DFT results

At the r2SCAN ΔSCF on r2SCAN+rVV10 geometries level, a C atom (in C2H5; bonded to 2 H and C, and to Ge of the surface) of reacted ZnEt2 (split into C2H5Zn (on Ge) and C2H5 (on Ge)) on bare Ge(100), with buckled dimers (p(2×2)) (coverage 0.78 per nm²) (remark: its lab check passed, but had no case like this; other products may be lower) shows a core-level C 1s binding energy (from the vacuum level of the adsorbate-free surface, calibrated to one measured line) of 288.89 eV.